Computed values

NaHClBr [Cm] was studied in HISS+SOC, where its computed VBM–CBM gap equals 6.2 eV. rhombohedral barium titanate [No. 160] (-2.4% uniaxial strain along [1-100]) was studied in LDA, where its computed VBM–CBM gap equals 2.1 eV. Experiment gives BaTiO3 (P4mm) a band gap of 3.3 eV (n-type). Within HSE06, strontium hafnium selenide [No. 2] is found to have a computed VBM–CBM gap of 1.2 eV. Within PBEsol, In2Ga2AsP3 [Pmm2] is found to have a computed VBM–CBM gap of 0.6 eV.